polar o-phase (Pca21) HfO₂ (111) film with 3 layers of metal ions and vacuum on both sides, polar axis [001], F-substituted surfaces, 4 O per 45 Å² on each face exchanged for 2 F apiece by LDA on r2SCAN+rVV10 geometries (remark: not checked against measurements; it may have no barrier to the lower form; only metastable) -> ΔE_vac (P+ surface minus P− surface) -0.58 eV